Calculated properties

Formula, Symmetry, Case, Method, E_vac − E_CBM [eV]
TiS2, C2/m, "two-dimensional crystal, 1 layer", r²SCAN+D3(BJ), 5.77
SiGe, Pnnm, "(100) slab, 11.1 Å film, hydrogen-capped", WC, 3.67